[r2SCAN+rVV10//rev-vdW-DF2] reaction MoH2(EtCp)2* + O* → MoH2(EtCp)* + cyclo[C(CH2CH3)(O)CHCHCHCH]* on Mo(110) (remark: the same calculation in rev-vdW-DF2 missed its lab check; the saddle is only one stage's, and another may be higher; the barrier may be too low, as DFT didn't follow the whole path; DFT didn't follow the whole path): activation energy relative to the separately adsorbed reactants = 2.04 eV
[rev-vdW-DF2] surface step CHC* + O* → C2* + OH* on the (101̄1) face of ruthenium (remark: this method missed its lab check): activation energy relative to the separately adsorbed reactants = 1.59 eV
[RPBE//rev-vdW-DF2] c-[CCH₂CH₂CH(O)CHCH₂CH₂CH]* + O* → c-[CCH(O)CH₂CH₂CCHCH₂CH₂]* + OH* on Rh(211): activation energy relative to the separately adsorbed reactants = 1.93 eV
[RPBE//rev-vdW-DF2] surface reaction TaI₅(ads) + AlI₂(ads) → TaI₄(ads) + AlI₃(ads) on Al-terminated Al₃Ta(110): activation energy relative to the separately adsorbed reactants = 0.25 eV
[rev-vdW-DF2] Langmuir–Hinshelwood step Al(CH₃)₂* + WBr₅* → Al(CH₃)₂Br* + WBr₄* on W(110) (remark: this method missed its lab check; close to its periodic image, so may depend on the cell's size; only an estimate, as no saddle converged; a reactant or product has no intact minimum; the top lies below the separated reactants or products): activation energy relative to the separately adsorbed reactants = -0.27 eV
[rev-vdW-DF2] surface reaction AlH(CH₃)₂Cl(ads) + ScCl₂(ads) → AlH(CH₃)Cl(ads) + Sc(CH₃)Cl₂(ads) on Al/Sc-terminated Al₃Sc(111) (remark: this method missed its lab check; the saddle is only one stage's, and another may be higher; the barrier may be too low, as DFT didn't follow the whole path; DFT didn't follow the whole path): activation energy relative to the separately adsorbed reactants = 0.36 eV
[rev-vdW-DF2] surface reaction NH_ads + O_ads → OH_ads + N_ads on Ir(211) (remark: this method missed its lab check): activation energy relative to the separately adsorbed reactants = 1.08 eV
[optB88-vdW//rev-vdW-DF2] surface step CH₃C(CH₃)N* + O* → CH₃C(CH₂)N* + OH* on the (111) face of nickel (remark: the same calculation in rev-vdW-DF2 missed its lab check): activation energy relative to the separately adsorbed reactants = 1.01 eV
[optB88-vdW//rev-vdW-DF2] conversion of MoF₅* and H* into MoF₄* and HF* over the silicon-terminated (101̄1) facet of hexagonal MoSi₂ (remark: the same calculation in rev-vdW-DF2 missed its lab check; the surface itself rearranges): activation energy relative to the separately adsorbed reactants = 1.77 eV
[optB88-vdW//rev-vdW-DF2] surface reaction AlH₂(ads) + CoCl₂(ads) → AlH₂Cl(ads) + CoCl(ads) on Al/Co-terminated CoAl(110) (remark: the same calculation in rev-vdW-DF2 missed its lab check; the saddle is only one stage's, and another may be higher; DFT didn't follow the whole path; the top lies below the separated reactants or products): activation energy relative to the separately adsorbed reactants = -0.07 eV
[rev-vdW-DF2] surface step NH* + O* → OH* + N* over Si-terminated CoSi₂(111) (remark: this method missed its lab check): activation energy relative to the separately adsorbed reactants = 0.59 eV
[RPBE//rev-vdW-DF2] surface reaction MoO₂NCl(ads) + H(ads) → MoO₂N(ads) + HCl(ads) on Mo/N-terminated β-Mo₂N(001) (remark: the program warned about an electronic state; only an estimate, as no saddle converged; the top lies below the separated reactants or products): activation energy relative to the separately adsorbed reactants = 1.61 eV